Simulation summary

m-hafnium(IV) oxide, point defect Cᵢ, charge -1, spin 1/2, about C1 symmetry, nucleus: Hf with 7 O at 2.04 to 2.28 Å and 1 C at 2.51 Å, 2.51 Å from the atom with the most spin / DD-PBE0 on HSE06 geometries (remark: this charge is never the stable one; the isotropic part lacks core polarization) / isotropic component of the ¹⁷⁷Hf hyperfine tensor: -13.5 MHz / ¹⁷⁷Hf anisotropic hyperfine parameter b (A∥ = a + 2b): 2.84 MHz